Simulation summary

Crystal  Functional  Remark  ΔHr(T = 298 K) [kJ/mol]
bimolecular gas-phase insertion step SiF2 + Al(CH3)2Cl → Al(SiClF2)(CH3)2  PW6B95-D3(BJ)//ωB97X-D3(BJ)  -  -65.8
gas-phase reaction Al(CH3)BrCl → AlBrCl + CH3  ωB97M(2)//PBE0-D3(BJ)  not checked against measurements  350.4